Simulation summary

gaseous AlCl2(NCO) (name: dichloro(isocyanato)aluminium) was studied in ωB97M-V without VV10//ωB97X-D3(BJ) (remark: not checked against measurements), where its mean electronic polarisability at zero frequency equals 10.5 Å^3.
L21 Ni2VAl was studied in HSE06 (remark: not checked against measurements; the lattice has imaginary phonons at 295 K in one or more functionals; this method has a lower state, which isn't used), where its ballistic conductance per unit area across the (001) plane equals 0.604 ×10¹⁵ S/m², its ballistic conductance per unit area across the (110) plane equals 0.643 ×10¹⁵ S/m², its ballistic conductance per unit area across the (111) plane equals 0.673 ×10¹⁵ S/m² and its ballistic conductance per area, mean over all planes equals 0.646 ×10¹⁵ S/m².
breakdown of CH3NH2 already adsorbed on Co/Si-terminated CoSi(100) into CH3* and NH2* was studied in RPBE//rev-vdW-DF2 (remark: only an estimate, as no saddle converged), where its forward activation barrier from the adsorbed reactant equals 1.95 eV and its E_TS relative to the gas-phase reactant equals 1.13 eV.
Within a collision-limit estimate on ωB97M(2)//PBE0-D3(BJ), the gas-phase reaction NbCl4(hmds) → NbCl4 + hmds (hmds: bis(trimethylsilyl)amido) (remark: not checked against measurements) is found to have a maximum possible log10 k∞ at 200 °C, k∞ in s⁻¹ of -13.4, a maximum possible log10 k∞ at 300 °C, k∞ in s⁻¹ of -7.3 and a maximum possible log10 k∞ at 400 °C, k∞ in s⁻¹ of -3.0.